Task: estimate the rVV10 result for a sheet of Hf2Zr2TiSe10 in Cm (2 layers).
Answer: ionization potential 5.58 eV

Task: estimate the r2SCAN result for orthorhombic YTaN₂O (010) in Pmc2₁, no. 26 (12.2 Å film).
Answer: ionization potential 5.24 eV

Q: What does WC give for selenium on the vanadium site (Se(V)) in zircon-type scandium orthovanadate (1 in 6) (remark: doubtful: it includes the strain energy of another functional's geometry)?
A: The substitution energy is 7.55 eV.

Q: What does optB88-vdW give for a neutral zinc antisite on the palladium site (ZnPd) (next to 8 Pd and 4 Zn) in orthorhombic Pd₈Zn₂As in Immm, no. 71 (33-atom cell)?
A: The density of states within about 0.4 eV of the Fermi level is 0.412 states/eV per atom.

Task: estimate the BEEF-vdW result for a (110) surface slab of SrCaAg₂ (about 11 Å thick).
Answer: density of states within about 0.2 eV of the Fermi level 0.755 states/eV per atom

Task: estimate the PBEsol result for the (110) surface of MgCo5Ga4 in P4/mmm (4.1 Å film) (remark: doubtful).
Answer: magnetic moment 0.57 μB/atom

Q: What does r2SCAN give for niobium on the molybdenum site (Nb(Mo)) in trigonal CsVMo₂O₈ in P3̄, no. 147 (1 in 6) (remark: doubtful: the run may have ended in a false, metastable or unconverged electronic or spin state)?
A: The substitution energy is -1.94 eV.

Task: estimate the LDA result for a nanosheet of rhombohedral MnC₂O₆ in R3̄, no. 148 (1 layer).
Answer: largest spin moment on one atom 2.937 μB

Q: What does r²SCAN+SOC give for tetragonal TaSiP (100) in P4/nmm, no. 129 (8.5 Å film)?
A: The work function is 4.72 eV.

Task: estimate the r2SCAN result for arsenic on the germanium site (AsGe) in tetragonal Pd₇AlGe₂ in I4/mmm, no. 139 (1 in 6).
Answer: lattice constant a 3.996 Å, lattice constant c 19.58 Å, mean distance from the doped site to its 8 nearest neighbours 2.505 Å and change in volume per atom 0.197 %

Task: estimate the PBE0 result for O substituting for F (site 2 of 2) in Ag2MnF6 in C2/m (16.7% O) (remark: doubtful).
Answer: calculated widest gap near the Fermi level 1.760 eV and calculated gap between filled and empty levels 1.760 eV

Q: What does r²SCAN+rVV10 give for rhombohedral PbBi₂Po₄ in R3̄m, no. 166?
A: The volume is 36.6 Å³/atom.

Q: What does r²SCAN+SOC give for orthorhombic Pd₄Au₅ (001) in Immm, no. 71 (11.9 Å film) (remark: doubtful: it includes the strain energy of another functional's geometry)?
A: The surface energy is 1.67 J/m2.

Q: What does PBEsol give for tetragonal ZrCo₂As₂ in P4/nmm, no. 129?
A: The calculated band gap is 0.00 eV.

Q: What does r2SCAN give for orthorhombic InCu₃O₂ in Ibam, no. 72?
A: The lattice constant a is 7.017 Å, the lattice constant b is 8.732 Å and the lattice constant c is 5.900 Å.

Q: What does r²SCAN+rVV10 give for silver on the platinum site (AgPt) (14-fold site) in tetragonal Pt₃NiAl₄ in P4/mmm, no. 123 (1 in 12)?
A: The substitution energy is 1.54 eV.